Computed values

Formula	Symmetry	System	Functional	Mean outward shift of the defect site's first shell of neighbours [Å]	Largest shift of a host atom [Å]
Ga<sub>2</sub>InPAs<sub>2</sub>	Cm	neutral vacancy on the Ga sublattice (next to 2 As and 2 P), cell size N<sub>atoms</sub> = 36	r²SCAN	-0.144	0.325